Crystal	Symmetry	System	Functional	Remark	Result
Fe3CoPt2	C2/m	-	DFT-PBEsol	-	ΔEf -0.11 eV atom⁻¹
SnCo₂Pd₅	I4/mmm, no. 139	-	DFT-PBEsol	-	mean atomic volume 14.2 Å³ per atom
CrNb₃Zr₂N₆	P3m1, no. 156	-	DFT (LDA)	-	net magnetization 0.15 μB per atom
SnPb₃S₂Se₂	Pmm2, no. 25	-	PET-OMAD-S (machine-learned potential)	-	wavenumber of the lowest-lying optical phonon at the Brillouin zone centre (negative if imaginary) -96.70 cm^-1
Mn₆CrV₅	Immm, no. 71	-	DFT-PBEsol	-	ΔEf -0.26 eV atom⁻¹
Hf2Zr4RuSn2	Amm2	-	WC	-	DOS within ~0.2 eV of EF 1.041 states/eV per atom
VWSTe₃	P3m1, no. 156	spins alternating (0001) planes	DFT (LDA)	-	DOS within ~0.4 eV of EF 0.466 states/eV per atom; maximum spin magnetic moment on a single atom 0.580 μ_B
Ga₇NAs₆	R3m, no. 160	-	GAM	doubtful: it includes the strain energy of another functional's geometry	ΔEf -0.13 eV atom⁻¹